Calculated properties

B3LYP-D3(BJ) saddle energies with OrbMol vibrations in Eyring rates gives HF/trifluoroacetic acid at 120 °C and 3000 Pa (remark: the pressure is the additive's, beside 1,000 Pa of HF) a fraction of the nitride etch rate due to the additive of 1, a log10 of the nitride removal rate by etching (nm/min) of -0.32 and a log10 of the nitride selectivity of 8.54.